DFT results

[PBEsol+D3] Na4LiI5 (space group No. 71), neutral iodine vacancy (site 3 of 3), 50-atom cell: net spin moment of the cell = 1 μB, largest spin moment on one atom = 0.012 μB
[SCAN+rVV10] Mg4Zn4S7Se (space group No. 6), neutral zinc vacancy (site 3 of 4), 32-atom cell: net spin moment of the cell = 1.999 μB, largest spin moment on one atom = 0.350 μB
[vdW-DF-cx] HfS3 (space group No. 11), substitutional lanthanum on the hafnium site, 1 in 8: net spin moment of the cell = 0.998 μB, largest spin moment on one atom = 0.100 μB
[DFT (r2SCAN)] LiCoPO4 (space group C2/c), neutral P-on-Li antisite, 42-atom cell: net spin moment of the cell = 18 μB, largest spin moment on one atom = 2.663 μB